Calculated properties

La2CoSn4 [Amm2], interstitial H; r²SCAN; E_bind (single H interstitial) 0.03 eV; volume change on inserting one H atom -0.7 Å³; change in the cell's net magnetic moment due to a single hydrogen interstitial 0.58 μ_B